Simulation summary

## a bilayer of α-In2Se3 (fourfold side up) on α-In2Se3 (fourfold side down) in AbBcA AcBbA stacking, under a vertical pressure of 0.5 GPa, sites lettered from the bottom, anions in capitals
r²SCAN+rVV10 results
remark: not checked against measurements; a layer's own planes slip at some shifts, so it may keep its form only by symmetry
energy (enthalpy) relative to AbBcA BaCcB stacking: 135.13 meV per unit cell
interlayer distance between facing atomic planes: 3.757 Å